Computed values

ZnCo₂Se₄ in Fd3̄m, electrons; HSE06 with spin–orbit coupling; peak relaxation-time-normalized power factor at 300 K 32 ×10¹⁰ W/(m K² s); peak relaxation-time-normalized power factor at 600 K 79 ×10¹⁰ W/(m K² s); peak relaxation-time-normalized power factor at 900 K 120 ×10¹⁰ W/(m K² s)
BaSrGe in Pnma, electrons; HSE06 with spin–orbit coupling; largest ratio of power factor to scattering time at 600 K with a thermopower of at least 100 μV/K in magnitude 6.1 ×10¹⁰ W/(m K² s); largest ratio of power factor to scattering time at 900 K with a thermopower of at least 100 μV/K in magnitude 12 ×10¹⁰ W/(m K² s)
YbMgNiH₄ in P2₁3, holes; r²SCAN with spin–orbit coupling (remark: The undoped crystal's own electrons and holes change the coefficient by 10 μV/K or more up to 10²⁰ per cm³ at 300 K, up to 10²¹ at 600 K and up to 10²¹ at 900 K, and the second set's often at heavier doping and lower temperature too. Those values, of which some even have their sign reversed, hang on the gap, and on giving electrons and holes the same relaxation time. r2SCAN usually makes a gap too narrow. HSE06 gives these bands a gap of 1.86 eV; The holes are so heavy that they may hop rather than move in bands, which the calculation assumes); peak relaxation-time-normalized power factor at 300 K 1.0 ×10¹⁰ W/(m K² s)
MgZnS₂ in Pmc2₁, electrons; r²SCAN with spin–orbit coupling; peak relaxation-time-normalized power factor at 300 K 2.0 ×10¹⁰ W/(m K² s); peak relaxation-time-normalized power factor at 600 K 5.6 ×10¹⁰ W/(m K² s); peak relaxation-time-normalized power factor at 900 K 10 ×10¹⁰ W/(m K² s)